| crystal | symmetry | case | method | remark | CBM effective mass [mₑ] | experiment |
|---|---|---|---|---|---|---|
| Ga4SeS3 | P3m1 | +1.5% biaxial strain in the (0001) plane, other dimensions held | DFT-PBE | - | 0.17 | - |
| Cs4TiSnCl12 | P4/mmm, no. 123 | - | DFT-PBEsol | - | 3.22 | - |
| Pb2LaNbO6 | Fm-3m | - | optB88-vdW | - | 0.29 | - |
| cubic Ba2BiTaO6 | - | - | DFT-PBE | - | 0.68 | - |
| rock-salt KBr | Fm-3m, no. 225 | - | DFT (LDA) | - | 0.37 | electron mass 0.71 m_e (rock salt, polaron mass) |
| rhombohedral CdSnO3 | - | - | DFT-PBEsol | - | 0.16 | - |
| TaNbSb2O10 | Pm, no. 6 | ε_biax = -1.2% in the (001) plane | vdW-DF-C09 | - | 0.50 | - |
| LiAgCl2 | R-3m, no. 166 | -3% uniaxial strain parallel to [0001] | DFT (r2SCAN) | - | 0.40 | - |
| La2ScAlO6 | I4/m, no. 87 | +1% uniaxial strain parallel to [100] | DFT-PBEsol | - | 0.68 | - |
| ZnSiCS | P3m1, no. 156 | - | DFT-PBEsol | - | 0.36 | - |
| Ag2CO3 | C2/m, no. 12 | external pressure of 7.5 GPa | DFT (r2SCAN) | - | 0.49 | - |
| KMgYN2 | P-4m2, no. 115 | external pressure of 2 GPa | revPBE+SOC | - | 0.34 | - |
| ordered AlAs0.5Sb0.5 | P-4m2, no. 115 | -2% uniaxial strain parallel to [100] | DFT-PBEsol | - | 0.14 | - |
| Hg4Zn4S5Se3 | Cm, no. 8 | - | DFT-PBEsol | doubtful: the gap is so narrow that the bands may be inverted | 0.04 | - |
| BaSrZr2O6 | Cmcm, no. 63 | ε_biax = -1.6% in the (001) plane | DFT-PBE | - | 0.59 | - |
| layered Li2MnO3 | C2/m, no. 12 | ε_biax = +1.5% in the (001) plane | DFT (LDA) | doubtful | 3.48 | - |
| AgCdVO4 | Pnma, no. 62 | -2.4% uniaxial strain parallel to [001] | DFT-PBE | - | 0.94 | - |
| SiO2 | Pna21 | -3% biaxial strain in the (001) plane | SCAN | - | 0.52 | SiO2 (amorphous): electron mass 0.5 m_e (film, tunnelling effective mass, thermally grown thin oxide, Fowler-Nordheim tunnelling) |
| Sc3InGa2N6 | C2, no. 5 | - | DFT (LDA) | - | 0.52 | - |
| Al4TeSeS2 | P3m1, no. 156 | - | PBE+D3(BJ) | - | 0.47 | - |
| GeSiAs2O | Cc, no. 9 | - | DFT-PBEsol | - | 0.35 | - |
| SnGeSi2O8 | Imm2, no. 44 | external pressure of 5 GPa | DFT-PBEsol | - | 0.32 | - |
| ordered Na0.6Li0.4F | R-3m, no. 166 | +3% uniaxial strain parallel to [0001] | DFT-PBEsol | - | 0.67 | - |
| rock-salt LiBr | - | external pressure of 0.5 GPa | DFT-PBEsol | - | 0.34 | - |
| MgZnW2O8 | P2 | - | DFT-PBEsol | - | 1.73 | - |
| VPO5 | C2/m, no. 12 | shear strain of +3% between the [010] and [100] directions | DFT-PBEsol | doubtful | 3.73 | - |
| LiCaHfNbO6 | F-43m, no. 216 | - | DFT-PBEsol | - | 0.49 | - |
| TiZrO4 | P21 | on the lattice of HfZrO4 | DFT-PBE | - | 2.94 | - |
| rutile (TiO2) | - | ε_biax = +0.75% in the (001) plane | DFT-PBEsol | doubtful | 0.82 | unstrained TiO2 (anatase, I41/amd): electron mass 1 m_e (approximate) |
| LiAgGa2S4 | I-42m | +2.4% biaxial strain in the (001) plane, other dimensions held | DFT-PBEsol | doubtful: the differences between the cells may be largely numerical noise or rounding | 0.22 | - |
| WMo3S4Se4 | Pm, no. 6 | ε_biax = -1% in the (001) plane | rev-vdW-DF2 | doubtful | 0.55 | - |
| CSiO4 | I41md, no. 109 | - | DFT-PBEsol | - | 0.48 | - |